At the r2SCAN meta-GGA level, Co at the Σ19 (331)[1-10] symmetric tilt grain boundary in fcc Cu (one solute atom per 1.11 nm²) (remark: not checked against measurements) shows a surface segregation energy from a substitutional site in bulk Cu, solute at its most stable site on either fracture surface (negative if bound) of -0.01 eV.